Task: estimate the r2SCAN meta-GGA result for Ga2Te3 (Fddd) (remark: doubtful: it includes the strain energy of another functional's geometry).
Answer: energy of formation -0.2 eV per atom
In the lab, Ga2Te3 (α, F-43m) shows a formation enthalpy of -239 kJ/mol.

Q: What does DFT (PBEsol) give for Zn5CdMgO7 (R3m, rhombohedral)?
A: The volume is 12 Å³ per atom.

Task: estimate the DFT (PBEsol) result for Al2PbCaO5 (Cm, monoclinic).
Answer: density 5.896 g/cm³, mean distance to the nearest neighbour 1.946 Å, lattice constant a 7.780 Å, lattice constant b 14.04 Å, lattice constant c 5.503 Å and β of the conventional cell 134.4 °

Q: What does r2SCAN meta-GGA give for MgCd2HgS4 (P3m1)?
A: The bulk modulus is 60 GPa.

Q: What does DFT (PBEsol) give for Ga2ScYN4 (R3m, rhombohedral)?
A: The hole mass (harmonic mean over directions) is 0.556 m_e.

Q: What does HSE06 hybrid DFT give for Sc2AuIn (P4/mmm)?
A: The computed band gap is 0.0 eV.

Task: estimate the HSE06 hybrid DFT result for Zn3STe2 (P3m1, trigonal).
Answer: computed band gap 1.3 eV

Task: estimate the DFT (PBEsol) result for CoPt3Ni2Ti3 (Imm2).
Answer: computed band gap 0.0 eV

Task: estimate the DFT (PBEsol) result for PbHgTe2 (P63mc, hexagonal) (remark: without LO-TO splitting).
Answer: top optical phonon 138 cm⁻¹

Task: estimate the r2SCAN meta-GGA result for Au2Ag5 (C2/m, monoclinic).
Answer: lattice constant a 5.041 Å, lattice constant b 2.916 Å, lattice constant c 16.63 Å, density 12.74 g/cm³, mean distance to the nearest neighbour 2.885 Å and β of the conventional cell 95.62 °

Q: What does r2SCAN meta-GGA give for AuLaO2 (Pnnm, orthorhombic) (under biaxial strain of +1% in the (010) plane)?
A: The volume is 17 Å³ per atom.

Task: estimate the GAM result for InSbSe2 (P4/mmm, tetragonal) (remark: doubtful: the cell is unstable against strain in DFT).
Answer: elastic constant C44 15.12 GPa, Poisson's ratio (Hill average) 0.362, longitudinal speed of sound in a polycrystal 3.116 km/s, transverse speed of sound in a polycrystal 1.448 km/s and elastic Debye temperature 158.3 K

Q: What does DFT (PBEsol) give for chalcopyrite CuBSe2 (under biaxial strain of -1.5% in the (001) plane)?
A: The onset of strong absorption (10 per μm) is 2.437 eV, the reflectance at 589 nm is 35.24 %, the refractive index at 589 nm is 3.921, the extinction coefficient at 589 nm is 0.059, the refractive index at 193 nm is 2.564 and the extinction coefficient at 193 nm is 2.093.

Q: What does HSE06 hybrid DFT give for NaPbCoH6 (Cm) (remark: doubtful: it includes the strain energy of another functional's geometry)?
A: The energy of formation is 0.0 eV per atom.

Task: estimate the DFT-LDA result for MgRbAs (P4/nmm, tetragonal).
Answer: mean electron mass 0.13 electron masses

Task: estimate the GLLB-SC result for GeSi5N8 (F-43m) (remark: doubtful).
Answer: hole mass (harmonic mean over directions) 0.980 m_e

Task: estimate the r2SCAN meta-GGA result for Zn2Ta2C (R-3m, rhombohedral).
Answer: computed band gap 0.0 eV

Task: estimate the r2SCAN meta-GGA result for Rh3IrCaSr (R3m, rhombohedral) (under biaxial strain of +3% in the (11-20) plane).
Answer: lattice constant c 13.38 Å, density 9.178 g/cm³, mean distance to the nearest neighbour 2.814 Å, shortest distance from Ca to its first shell of neighbours 3.108 Å, longest distance from Ca to its first shell of neighbours 3.383 Å and strain normal to the (11-20) plane -2.808 %

Task: estimate the MACE-MPA-0 (machine-learned potential) result for SnPd2SrP (I4mm, tetragonal) (under biaxial strain of +1.2% in the (001) plane).
Answer: energy relative to the unstrained cell 0.950 meV/atom and mean in-plane stress, positive in tension 0.612 GPa

Task: estimate the rVV10 result for Sn3TiSSe7 (P3m1, trigonal).
Answer: volume 26 Å³ per atom

Task: estimate the HSE06@PBE result for HfZnO3 (R-3, rhombohedral) (P = 6 GPa).
Answer: computed smallest direct gap 6.265 eV

Q: What does HSE06 hybrid DFT give for H6VO3F3 (R3m, rhombohedral) (P = 3 GPa)?
A: The net moment is 0.2 μB per atom.

Task: estimate the SOGGA11 result for LuGeTeO6 (P312, trigonal).
Answer: energy of formation -1.5 eV per atom

Task: estimate the DFT (PBEsol) result for FrNa2LiCu2P2 (C2/m) (at 4 GPa).
Answer: lattice constant a 9.144 Å, lattice constant b 5.325 Å, lattice constant c 7.083 Å, density 4.835 g/cm³, mean distance to the nearest neighbour 2.574 Å and shortest distance from P to its first shell of neighbours 2.198 Å

Q: What does PBE0 give for Zr3Ba4S10 (I4/mmm, tetragonal) (-3% axial strain in the [110] direction)?
A: The volume is 26 Å³ per atom.

Q: What does HSE06 hybrid DFT give for Sn3P4 (P-43m, cubic) (+1.6% equibiaxial strain in (111), other strain components zero)?
A: The computed smallest direct gap is 1.480 eV, the median energy of the optical transitions is 4.463 eV, the energy relative to the unstrained cell is 4.698 meV/atom and the mean in-plane stress, positive in tension is 1.853 GPa.

Task: estimate the DFT-LDA result for CoTaSe5 (Cmcm, orthorhombic) (with the lattice vectors of TaCoTe5) (remark: doubtful: the cells may be in different spin or electronic states, so their differences needn't come from the stated change).
Answer: density of states within about 0.4 eV of the Fermi level 0.680 states/eV per atom

Task: estimate the rSCAN result for Cd3Pb2SeTe4 (I4mm, tetragonal).
Answer: density of states within about 0.2 eV of the Fermi level 0.191 states/eV per atom

Q: What does r²SCAN+D3(BJ) give for C8H6N2O2S4 (P-1, triclinic) (P = 1.5 GPa)?
A: The hole mass (harmonic mean over directions) is 0.621 m_e.

Task: estimate the SG4 result for AuCu3S2 (R32, rhombohedral).
Answer: elastic constant C44 -0.51 GPa

Task: estimate the DFT (PBEsol) result for NbCuO3 (P21/c, monoclinic).
Answer: mean electron mass 1.20 electron masses

Q: What does optB86b-vdW give for Cu3Au (I4/mmm, tetragonal)?
A: The density of states within about 0.2 eV of the Fermi level is 0.289 states/eV per atom and the mean Fermi velocity is 10.37 10⁵ m/s.